[HSE] ordered In0.5Al0.5S (Ima2), tin on the aluminum site (Sn_Al), on 1 of 8 sublattice sites (remark: doubtful: it includes the strain energy of another functional's geometry): energy of substitution = 3.25 eV
[r²SCAN+rVV10] InGaAl2O6 (R3m), germanium on the gallium site (Ge_Ga), on 1 of 4 sublattice sites: energy of substitution = 2.70 eV
[r²SCAN] Sc4In3N7 (Imm2), tin on the indium site (Sn_In) (site 3 of 3), on 1 of 6 sublattice sites: energy of substitution = 1.07 eV
[GGA-PBEsol] SrRh2SiGe (Cmme), aluminum on the silicon site (Al_Si), on 1 of 6 sublattice sites: energy of substitution = 0.49 eV
[AM05] PdAl (P213), Ge substituting for Al, 1 in 16 (remark: doubtful: it includes the strain energy of another functional's geometry): energy of substitution = 0.67 eV
[OFR2] Sr2Pd4ZnP3 (C222), gold on the palladium site (Au_Pd) (site 1 of 3), on 1 of 12 sublattice sites (remark: doubtful: it includes the strain energy of another functional's geometry): energy of substitution = 0.72 eV
[HSE] 6H-ZnS (P63mc), Si substituting for S (site 1 of 3), 1 in 24 (remark: doubtful: it includes the strain energy of another functional's geometry): energy of substitution = 5.09 eV
[r²SCAN] YNiIn (P31m), Sc substituting for Y, 1 in 9: energy of substitution = 0.21 eV